DFT results

r²SCAN+rVV10 shifted to the HSE06 gap predicts that orthorhombic TlBiSeCl<sub>2</sub> (Cmcm) has a long-wavelength index of refraction of 3.45, an optical dielectric constant of 11.9, an index of refraction n for 589 nm light of 2.62, a long-wavelength birefringence of 1.454, a Δn at 589 nm of 0.423 and a threshold energy for direct absorption of 1 per micrometer of 1.09 eV. r2SCAN meta-GGA gives tetragonal lanthanum nickel tin germanide (LaNi<sub>2</sub>SnGe) (P4/nmm) a 5d-projected electron count per La site in the occupied bands of 2.2, a lanthanum 5d band centre (filled states only, Fermi level at zero) of -2.64 eV, a 4f-projected electron count per La site in the occupied bands of 0.2, a lanthanum 4f band centre (filled states only, Fermi level at zero) of -1.78 eV, a 3d-projected electron count per Ni site in the occupied bands of 8.9 and a nickel 3d band centre (filled states only, Fermi level at zero) of -1.83 eV. r2SCAN meta-GGA predicts that Hf2Zr3TiN6 (C2/m) has a Ti NQCC (absolute value) of 0.734 MHz and a Ti NQR frequency ν<sub>NQR</sub> (highest line) of 0.152 MHz. r2SCAN meta-GGA gives Mg3Pt2Zn (Pnma) a mean atomic volume of 17 Å^3/atom. r²SCAN+U predicts that LuFePoO6 (P-31c) has a 5d-projected electron count per Lu site in the occupied bands of 1.1, a lutetium 5d band centre (filled states only, valence band top at zero) of -2.94 eV, a 4f-projected electron count per Lu site in the occupied bands of 14, a lutetium 4f band centre (filled states only, valence band top at zero) of -2.11 eV, a 3d-projected electron count per Fe site in the occupied bands of 5.6 and an iron 3d band centre (filled states only, valence band top at zero) of -5.51 eV. r2SCAN meta-GGA predicts that EuAg2Zn3 (P6/mmm) has a 3d-projected electron count per Zn site in the occupied bands of 10 and a zinc 3d band centre (filled states only, Fermi level at zero) of -7.52 eV. r2SCAN meta-GGA predicts that HfTiTa14 (Cmmm) has a resistivity–mean free path product along the worst axis of 8.64 ×10⁻¹⁶ Ω m². r2SCAN meta-GGA predicts that rhombohedral intermetallic Y<sub>2</sub>Co<sub>17</sub> (R-3m) has a minimum Co–Co interatomic distance of 2.28 Å and a d<sub>NN</sub>(Y–Co) of 2.95 Å. r2SCAN meta-GGA gives Ca3Pt8In (R3m) a Ca 3d projected DOS at the Fermi level (states/eV per Ca atom) of 0.15, a Pt 5d projected DOS at the Fermi level (states/eV per Pt atom) of 0.42, an In 5s projected DOS at the Fermi level (states/eV per In atom) of 0.041 and an In 5p projected DOS at the Fermi level (states/eV per In atom) of 0.31. r2SCAN meta-GGA gives orthorhombic zirconium ruthenium phosphide (Pnma) an average interband ε₂ between 800 and 2500 nm of 21. r²SCAN+rVV10 predicts that monoclinic cesium lanthanum neptunium selenide (Cs<sub>3</sub>LaNp<sub>2</sub>Se<sub>6</sub>) (C2/m) has an average electron effective mass of 0.45 m0. r2SCAN meta-GGA gives Ca2Rh3Ir3B4 (P2/m) a principal EFG component V<sub>zz</sub> at the Ca site of 5.12 ×10²¹ V/m², a η of the EFG at Ca of 0.16, a Ca NQCC (absolute value) of 5.06 MHz and a Ca NQR frequency ν<sub>NQR</sub> (highest line) of 1.08 MHz.